Computed values

a-SiO$_2$ with an OH site density of 4.1 sites/nm², RuO4 adsorbed on a full inhibitor layer of trimethoxy(propyl)silane (bound by Si(nPr)(OMe)3 + H* → SiC5H13O2* + CH4O; 2.8 per nm²), surface cell area 1.45 nm², p = 10 Pa / transition-state theory on HSE06-D3(BJ)//r2SCAN+rVV10 (remark: not checked against measurements; one patch of a glass that a learned potential made; the slab has a lower form; with estimated vibrations) / log10(equilibrium coverage) of the molecularly adsorbed species at 250 °C, as a fraction of sites and with reactions neglected: -8.5